Simulation summary

## interstitial Na near the a-HfO2/a-In3GaZn2O8 interface, 0.5 Å into the amorphous In3GaZn2O8 from interface 2, bonded to 5 O + 1 Zn at charge +1
HISS results
remark: one site in one model; shallow levels aren't counted; includes a wider rearrangement of the stack
Fermi-level-independent charge state in the band gap of amorphous In3GaZn2O8: 1 e